With GGA-PBEsol, we obtain for rhombohedral KIrSe2 (R-3m, rhombohedral) a calculated minimum direct energy gap of 1.056 eV. Calculations on rhombohedral Ga3AlP2Sb2(11-20) (R3m, rhombohedral) (d_slab = 10.2 Å) with LDA yield a calculated minimum direct energy gap of 0.610 eV. Calculations on RbMgRhCl6 (P312) with HISS yield a calculated minimum direct energy gap of 4.518 eV. Calculations on the (100) surface of InAl2As2Sb (I-4m2) (4.2 Å film) with HSE06 yield a calculated minimum direct energy gap of 2.083 eV. Calculations on trigonal Li2H6PtO6 (P-3, trigonal) with r²SCAN yield a calculated minimum direct energy gap of 3.158 eV. Calculations on cubic KTlCl2 (Fm-3m, cubic) with HSE06 yield a calculated minimum direct energy gap of 5.308 eV. With HSE06, we obtain for cubic TiNbWAl (F-43m, cubic) a calculated minimum direct energy gap of 0.203 eV. With r²SCAN, we obtain for the (001) surface plane of monoclinic yttrium disulfide (YS2) (P2_1/c, monoclinic) (d_slab = 15.4 Å) a calculated minimum direct energy gap of 1.767 eV. With HSE03, we obtain for a 2D sheet of monoclinic silicon ditelluride (SiTe2) (P2_1/c, monoclinic) (2-layer-thick film) a calculated minimum direct energy gap of 1.933 eV. With HISS, we obtain for the (100) surface of avogadrite (KBF4) (Pnma) (13.0 Å film) a calculated minimum direct energy gap of 10.21 eV. With HSE06@PBE, we obtain for a sheet of BiSbTe3 (P21/m) (2 layers) a calculated minimum direct energy gap of 0.872 eV. Calculations on cubic Na2PdH6 (Fm-3m, cubic) with HSE06 yield a calculated minimum direct energy gap of 4.737 eV and a directionally averaged hole effective mass (harmonic mean) of 0.959 m_0. As measured, bulk LiGaO2 (orthorhombic, Pna21) has a band gap of 5.6 eV. Calculations on the (110) surface plane of tetragonal lithium gallate (LiGaO2) (I-42d, tetragonal) (d_slab = 7.9 Å) with r²SCAN yield a calculated minimum direct energy gap of 3.260 eV. Calculations on orthorhombic SnSi4C2Ge3(100) (Imm2, orthorhombic) (d_slab = 3.5 Å) with GAM yield a calculated minimum direct energy gap of 1.403 eV. As measured, bulk LiYF4 (scheelite, I41/a) has a band gap of 10.3 eV (single crystal). With HISS, we obtain for tetragonal YLF(001) (d_slab = 5.3 Å) a calculated minimum direct energy gap of 9.979 eV. Calculations on rhombohedral HgGa4Sb4Te(11-20) (R3m, rhombohedral) (d_slab = 8.7 Å) with HSEsol yield a calculated minimum direct energy gap of 1.462 eV. With mTASK, we obtain for rhombohedral Al3B2As5(11-20) (R3m, rhombohedral) (d_slab = 7.5 Å) a calculated minimum direct energy gap of 1.768 eV. With HISS, we obtain for monoclinic ThZrTiO6(010) (Cm, monoclinic) (d_slab = 3.9 Å) a calculated minimum direct energy gap of 6.218 eV. Calculations on monoclinic ordered CuTe0.5Se1.5 (Cc, monoclinic) with GGA-PBEsol yield a calculated minimum direct energy gap of 0.518 eV. Calculations on trigonal MgAs2O6(11-20) (P-31m, trigonal) (d_slab = 7.2 Å) with LDA yield a calculated minimum direct energy gap of 1.922 eV. Calculations on orthorhombic Ca2CdBi2(100) (Cmc2_1, orthorhombic) (d_slab = 9.5 Å) with vdW-DF3-opt1 yield a calculated minimum direct energy gap of 0.356 eV. Calculations on a sheet of NbS2F2 (P-1) (1 layer) with rVV10 yield a calculated minimum direct energy gap of 1.644 eV. With vdW-DF2, we obtain for a (110)-oriented film of ordered Hg0.5Zn0.5S (slab thickness of about 8 Å, surface indexed in the ordered cell) a calculated minimum direct energy gap of 1.345 eV. Calculations on the (11-20) surface plane of rhombohedral calcium nitride bromide (Ca2NBr) (R-3m, rhombohedral) (d_slab = 7.3 Å) with HSE06@PBE yield a calculated minimum direct energy gap of 2.113 eV. Calculations on tetragonal CdSiN2(110) (I-42d, tetragonal) (d_slab = 6.7 Å) with r²SCAN yield a calculated minimum direct energy gap of 1.961 eV. With HSEsol, we obtain for tetragonal MgHg2Zn2Te5 (I-4m2, tetragonal) a calculated minimum direct energy gap of 1.046 eV. Calculations on rhombohedral Rb2CdSnCl6(10-10) (R-3, rhombohedral) (d_slab = 6.6 Å) with GGA-PBEsol yield a calculated minimum direct energy gap of 2.557 eV. With vdW-DF-cx, we obtain for monoclinic Cd3Se2Te (Cc, monoclinic) a calculated minimum direct energy gap of 0.460 eV. With HSE06+D3(BJ), we obtain for InGa2TeSe2 (Cm) a calculated minimum direct energy gap of 1.257 eV and a directionally averaged hole effective mass (harmonic mean) of 0.281 m_0. With GGA-PBEsol, we obtain for orthorhombic MgHg4SeTe4(100) (Imm2, orthorhombic) (d_slab = 4.6 Å) a calculated minimum direct energy gap of 1.327 eV. With HSE06, we obtain for monoclinic CuIrS2(100) (P2_1/m, monoclinic) (d_slab = 11.8 Å) a calculated minimum direct energy gap of 1.888 eV. Calculations on a 2D sheet of rhombohedral Nb2Mo2O11 (R-3m, rhombohedral) (1 layer thick) with GGA-PBEsol yield a calculated minimum direct energy gap of 2.267 eV.